Computed values

r²SCAN predicts that B at the coincidence interface of Cu(111) with Ti-terminated TiN(111) (one solute atom per 0.66 nm², matched at 4:3 surface cells, rotated by 30°, TiN strained by -2.4% and -2.4%) (remark: not checked against measurements; an idealized interface, with no sites tried inside the TiN) has an E<sub>seg</sub>,min (from a bulk Cu interstitial site, negative if bound) of -1.38 eV.